DFT results

[r2SCAN ΔSCF on r2SCAN+rVV10 geometries] InGaZnO4 (amorphous, bare surface), In atom (in C4H10In; bonded to 2 C, and to 2 O of the surface) of reacted InEt3 (split into C4H10In (on O) and C2H5 (on In)), 0.86 nm⁻² coverage (remark: its lab check passed, but had no case like this; one small patch, and a learned potential made the glass; other products may be lower): In 3d5/2 CLS relative to the substrate component = -0.20 eV, ΔBE_initial(In 3d5/2) vs. substrate peak = -0.15 eV, final-state (screening) contribution to the In 3d5/2 binding energy shift from the substrate line = -0.05 eV
[PBEsol ΔSCF on r2SCAN+rVV10 geometries] hydroxylated (111) surface of bixbyite-type In2O3 with a bridging OH coverage of 3.4 nm⁻², surface In atom (bonded to 6 O; 1.2 Å below the surface's top heavy atom; one of 10 alike): In 3d5/2 CLS relative to the substrate component = 0.39 eV
[r2SCAN ΔSCF on r2SCAN+rVV10 geometries] adsorbate-free Ru(0001), In atom (in ClIn; bonded to Cl, and to 3 Ru of the surface) of reacted InCl3 (split into ClIn (on Ru) and 2 × Cl (on Ru)), 0.99 nm⁻² coverage (remark: not checked against measurements; other products may be lower): In 3d5/2 BE shift from In with 3 bonded Cl neighbors in InCl3 vapor (WF of the adsorbate-free surface added) = -4.33 eV, indium 3d5/2 chemical shift (initial-state part, relative to indium bonded to 3 Cl in InCl3 vapour, after adding the work function of the surface without adsorbates) = -1.08 eV, final-state (FS) term of the In 3d5/2 CLS (ref. In bound to 3 Cl in InCl3 gas, adsorbate-free surface WF added) = -3.25 eV